First-principles data

| Crystal | Space group | Theory | Result |
|---|---|---|---|
| AgCuAl$_2$S$_4$ | #82 | r²SCAN+rVV10 | shear modulus 27 GPa; Young's modulus 74 GPa |
| Ag$_2$CdGeTe$_4$ | #82 | r²SCAN+rVV10 with the gap of HSE06, with independent particles | highest principal long-wave refractive index 3.25; energy of the single oscillator that stands for its dispersion 2.4 eV |